At the DFT-PBEsol level, a neutral Zn vacancy in Hg3ZnS2Se2 (Cmm2) (32-atom cell, from the pure elements) shows an E_f of 3.0 eV. At the DFT (r2SCAN) level, a neutral missing Ti atom (VTi) (site 1 of 3) in Ti₃Si₅C₈ (Pm) (32-atom supercell, referenced to the pure elements) shows an E_f of 4.0 eV. According to GAM, a neutral Ni vacancy (11-fold site) in FeNi5P (P4/mmm) (28-atom cell, from the pure elements) (remark: doubtful: it includes the strain energy of another functional's geometry) has an E_f of 1.8 eV. According to DFT (LDA), a neutral missing Ga atom (VGa) in TlGaF₆ (R3̄) (32-atom supercell, referenced to the pure elements) (remark: doubtful: it includes the strain energy of another functional's geometry) has an E_f of 13.8 eV. At the MACE-MPA-0 (machine-learned potential) level, a neutral N interstitial in TiHf5C5N (P2/m) (24-atom cell, from the pure elements) (remark: doubtful) shows an E_f of 2.0 eV. At the rev-vdW-DF2 level, a neutral native La interstitial (Laᵢ) in LaPd₃In₂ (P6₃/mmc) (36-atom supercell, referenced to the pure elements) (remark: doubtful: it includes the strain energy of another functional's geometry) shows an E_f of 1.9 eV. According to PET-OMat-S (machine-learned potential), a neutral Bi vacancy in K2NaBi (P63/mmc) (32-atom cell, from the pure elements) has an E_f of 2.2 eV. According to DFT (r2SCAN), a neutral Ag vacancy (site 3 of 3) in Ag6Zn6Sn (C2/m) (26-atom cell, from the pure elements) has an E_f of 0.6 eV. According to rev-vdW-DF2, a neutral missing Se atom (VSe) (site 5 of 5) in W₃MoS₃Se₅ (P3m1) (36-atom supercell, referenced to the pure elements) has an E_f of 2.8 eV. According to hybrid DFT (HSE06), a neutral Sr vacancy in SrTe2 (I4/mcm) (48-atom cell, Te-rich) (remark: doubtful: it includes the strain energy of another functional's geometry) has an E_f of 1.0 eV. According to hybrid DFT (HSE06), a neutral native Fe interstitial (Feᵢ) in FeMn₂S₄ (Cm) (28-atom supercell, referenced to the pure elements) (remark: doubtful: it includes the strain energy of another functional's geometry) has an E_f of 2.4 eV. According to hybrid DFT (HSE06), a neutral missing H atom (VH) in Ba₂SeH₂ (P3̄m1) (30-atom supercell, referenced to the pure elements) (remark: doubtful: it includes the strain energy of another functional's geometry) has an E_f of 1.1 eV. At the DFT (LDA) level, a neutral missing O atom (VO) (site 2 of 4) in Cu₂ZnO₄ (R3m) (28-atom supercell, referenced to the pure elements) (remark: doubtful: it includes the strain energy of another functional's geometry) shows an E_f of 0.8 eV. According to hybrid DFT (HSE06), a neutral Ca-on-Pt antisite defect (CaPt) in Ca₂Pt₃Cu (R3̄m) (24-atom supercell, referenced to the pure elements) (remark: doubtful: it includes the strain energy of another functional's geometry) has an E_f of 2.6 eV. According to rMS-RPBEl, a neutral missing S atom (VS) (next to 1 Sn and 2 Th) in Rb₂ThSnS₄ (P2/m) (32-atom supercell, referenced to the pure elements) (remark: doubtful: it includes the strain energy of another functional's geometry) has an E_f of 4.0 eV. At the hybrid DFT (HSE06) level, a neutral Sb-on-As antisite defect (SbAs) (site 4 of 5) in In₃Al₄As₅Sb₂ (Cm) (42-atom supercell, referenced to the pure elements) (remark: doubtful: it includes the strain energy of another functional's geometry) shows an E_f of 0.6 eV.